First-principles data

Formula & System & Functional & Remark & Lattice thermal conductivity κ$_{L}$ at room temperature in the mass-only approximation for defect scattering [W m-1 K-1] \\
\hline
beta-silicon carbide & Hf-for-C substitution, q = +2, Hf relaxed off-site to a vacancy–interstitial-like geometry, no electron–phonon scattering, defect density 1e20 cm⁻³ & r2SCAN + T-matrix and Boltzmann transport & this method missed its lab check on dopants that give free carriers; may not be converged in the phonon mesh & 170 \\